First-principles data

compound	space group	system	theory	remark	result
ordered ScPd4ZnIn0.5Ga1.5	Immm	-	MACE-MPA-0 (machine-learned potential)	doubtful: it relaxed to a cell whose proportions differ from the given one's by over 8%	Hill-averaged shear modulus G_H 30.44 GPa; polycrystalline Young's modulus (Hill) 84.06 GPa; highest zone-center phonon frequency of the computed cell 231.8 1/cm; mixing energy relative to ScPd4ZnGa2 and ScPd4ZnIn2 in the Immm structure 2.990 meV per atom; Hill-averaged Poisson ratio 0.381; isotropic aggregate V_P 4.163 km s⁻¹
MgIn4Ga4	I4/mmm	neutral H interstitial, 27-atom cell	TASK	-	DOS within ~0.4 eV of E_F 0.349 states/eV per atom
ordered Ga0.2Al0.8P0.4As0.6 (100)	I-4m2	5.9 Å thin film	r²SCAN+rVV10	-	calculated minimum direct band gap 0.779 eV
FeCo2Pt	P4/mmm	-	GGA-PBEsol	-	elastic tensor component C13 184.2 GPa; elastic tensor component C33 303.8 GPa; elastic tensor component C44 166.7 GPa; largest local spin magnetic moment μ_spin 2.772 μB; Hill-averaged Poisson ratio 0.289
MnCr3Pt12	Im-3m	-	r²SCAN	-	orbital part of the moment on the most strongly magnetic element 0.023 μB; mixing energy relative to MnPt3 and CrPt3 in the Pm-3m structure 4.884 meV per atom; Hill-averaged Poisson ratio 0.328; isotropic aggregate V_P 4.478 km s⁻¹; polycrystalline transverse sound velocity 2.265 km s⁻¹; elastic Debye temperature θ_D 307.8 K
Sc2SbSe	P-6m2	-	GGA-PBEsol	without LO-TO splitting	ω_max(Γ) 270 1/cm
Sc5ZrAu4	P4/mmm	-	GGA-PBEsol	-	formation energy from the elements -0.66 eV per atom
Pd5Zn4Al	P4/mmm	-	BEEF-vdW	-	calculated E_g 0.00 eV
ordered Sc0.25In0.5Al0.25N	R-3m	neutral missing indium atom, periodic cell with 32 atoms	HSEsol	doubtful: the moment doesn't fit the electron count, so bands are partly filled on this k-mesh	calculated widest gap in the density of states around E_F 2.388 eV; calculated HOMO-LUMO energy gap ΔE_HL 0.000 eV; total spin moment m_s of the cell 2.011 μB; largest local spin magnetic moment μ_spin 0.242 μB
ordered Ni3In0.5Ga0.5	P4/mmm	-	BEEF-vdW	-	calculated E_g 0.00 eV
Zr2InN (001)	Cmcm	9.2 Å thin film	r²SCAN	-	work function φ 3.45 eV
Y2MnS4	I41/amd	-	DFT-LDA	-	largest local spin magnetic moment μ_spin 4.673 μB